First-principles data

| compound | system | theory | remark | change in conduction band offset at the top electrode relative to the stoichiometric interface [eV] |
|---|---|---|---|---|
| (111)-oriented polar orthorhombic Hf0.5Zr0.5O2 (space group Pca2_1) between short-circuited (0001)-oriented ruthenium electrodes | 6 cation planes thick, ordered alloy, hcp Ru strained to fit the film, abrupt single-domain model, polarization counted from cubic fluorite, with 1/2 O removed and 1/2 F added for each outermost cation at its top interface, polarized toward the top interface | RPBE on r²SCAN+rVV10 geometries | not checked against measurements | -0.13 |